Within r2SCAN, VTl2F4 in I4/mmm (+1.6% biaxial strain in the (001) plane) is found to have a strain normal to the (001) plane of -1.460 %.
Within r2SCAN, V2In in I4/mmm, tetragonal (under biaxial strain of -2% in the (001) plane) is found to have a strain normal to the (001) plane of 1.817 %.
Within r²SCAN+D3(BJ), Bi3S3O2 in I4/mmm, tetragonal (under biaxial strain of +0.8% in the (001) plane) is found to have a strain normal to the (001) plane of -0.598 %.
Within r2SCAN, Ga2Se3 in I41md (-1.2% biaxial strain in the (001) plane) is found to have a strain normal to the (001) plane of 0.534 %.
MnFe2Ni in I4/mmm, tetragonal (under biaxial strain of -1% in the (001) plane) was studied in PBEsol (remark: doubtful), where its strain normal to the (001) plane equals 0.964 %.
TiIrRhIn in I-4m2, tetragonal (under biaxial strain of +1% in the (001) plane) was studied in r2SCAN, where its strain normal to the (001) plane equals -1.036 %.
YZnSn2 in P4/nmm, tetragonal (under biaxial strain of -1% in the (001) plane) was studied in r2SCAN, where its strain normal to the (001) plane equals 1.014 %.
Within r²SCAN+D3(BJ), Zr2SiAsTe2 in P-4m2, tetragonal (under biaxial strain of +0.75% in the (001) plane) is found to have a strain normal to the (001) plane of -0.758 %.
MoNi4 in I4/m, tetragonal (under biaxial strain of -3% in the (001) plane) was studied in r2SCAN, where its strain normal to the (001) plane equals 3.818 %.
Within r2SCAN, Cr4Ru in I4/m, tetragonal (under biaxial strain of +2% in the (001) plane) is found to have a strain normal to the (001) plane of -1.481 %.
Within r2SCAN, Nb2Pt in I4/mcm, tetragonal (under biaxial strain of -1.6% in the (001) plane) is found to have a strain normal to the (001) plane of 1.026 %.
Within HSE06, ordered Mg0.5Hg0.5Te in P-4m2, tetragonal (under biaxial strain of -0.5% in the (001) plane) is found to have a strain normal to the (001) plane of 0.664 %.